optB88-vdW//rev-vdW-DF2 run on the reaction cyclo[C(CH2O)CHCHCHCH]* → cyclo[C(CHO)CHCHCHCH]* + H* on Rh(100) (remark: not checked against measurements) finished: ΔEr (each adsorbed species calculated separately) = -0.15 eV